DFT results

We ran SCAN on Ga2InLuO6 (R3, no. 146) and found that its conduction-band effective mass is 0.28 m₀.
We ran PBE on C2Fe4PV (I4/mcm, no. 140) and found that its unit-cell edge length a is 5.584 angstrom and its unit-cell parameter c is 9.690 angstrom.
We ran MACE-MPA-0+D3(BJ) (machine-learned potential) on CuAu-ordered AlGaN2 (P-4m2, no. 115) (+1% (001) biaxial strain) and found that its mean atomic volume is 11 A^3/atom.
We ran LDA on S3SeSn2 (Pmc2_1, no. 26) (uniaxially strained by +2.4% along [010]) and found that its conduction-band effective mass is 0.30 m₀.